Computed values

DFT-r2SCAN run on C1 (CaF2-type) NiSi2 with W substituted on Ni sites at the Σ11 (113)[1-10] symmetric tilt grain boundary, substitutional at the most open Ni site, one solute per 0.72 nm² (remark: not checked against measurements) finished: segregation energy relative to a substitutional site in bulk NiSi2 (negative = favorable segregation) = -0.73 eV
DFT-r2SCAN run on Al substituting for Si at the coincidence interface of Si-terminated NiSi2(111) with Si-terminated 3C-SiC(111), substituting for Si 2.4 Å from the interface plane, one solute atom per 1.13 nm², matched at 9:13 surface cells, rotated by 13.9°, SiC strained by 2.9% and 2.9% (remark: not checked against measurements; an idealized interface, with no sites tried inside the SiC) finished: segregation energy relative to a substitutional site in bulk NiSi2 (negative = favorable segregation) = 0.21 eV
RPBE run on As substitution for Si at the Si-terminated NiSi2(111) ∥ O-terminated α-quartz SiO2(0001) CSL interface, Γ = 1/0.88 atoms/nm², 7:4 interface supercell, twisted by 19.1°, SiO2 lattice strained 2.4% and 2.4% (remark: not checked against measurements; an idealized interface, with no sites tried inside the SiO2; the partner has distorted) finished: solute binding energy at the most stable site relative to a substitutional site in bulk NiSi2, negative if bound = -0.93 eV
RPBE run on substitutional S on the Si site at the Si-terminated NiSi2(111)/Ta-terminated WC-type TaN(0001) coincidence interface, Γ = 1/0.88 atoms/nm², 7:12 interface supercell, twisted by 10.9°, TaN lattice strained -1% and -1% (remark: not checked against measurements; an idealized interface, with no sites tried inside the TaN) finished: solute binding energy at the most stable site relative to a substitutional site in bulk NiSi2, negative if bound = -1.21 eV